| Formula | Space group | Functional | Energy of mixing from ZnSe and CdSe in the P42/mnm structure [meV/atom] |
|---|---|---|---|
| ordered Zn0.25Cd0.75Se | #38 | vdW-DF-cx | 8.376 |